r2SCAN predicts that a vanadium dopant on a Ti site in δ′-dititanium nitride (with 12.5% vanadium) has a density of electronic states g(E) within roughly 0.4 eV on either side of the Fermi level of 0.511 states/eV per atom.

SCAN+rVV10 predicts that HfTa2Si2 (P4/mbm) has a density of electronic states g(E) within roughly 0.4 eV on either side of the Fermi level of 0.263 states/eV per atom.

rSCAN gives Ta2Nb2Pt5 (Immm) a density of electronic states g(E) within roughly 0.4 eV on either side of the Fermi level of 0.874 states/eV per atom.

rSCAN gives tetragonal VSiSb (P4/nmm) a density of electronic states g(E) within roughly 0.4 eV on either side of the Fermi level of 0.252 states/eV per atom.